AlLa₂Y in I-4m2 by r2SCAN => resistivity times mean free path, ρλ (along c) 14.37 10⁻¹⁶ Ω m²
InGeGaTe₃ in I4mm by r2SCAN => lattice constant a 4.206 Å, lattice constant c 19.12 Å, density 6.285 g/cm³, mean distance to the nearest neighbour 2.869 Å, shortest distance from Ge to its first shell of neighbours 2.753 Å, longest distance from Ge to its first shell of neighbours 2.981 Å
Mn₂SiSe₄ in Cmmm by AM05 => net moment 0.00 μB/atom
W2Ti3C5 in P-6m2 by r2SCAN+rVV10 => energy of formation -0.28 eV/atom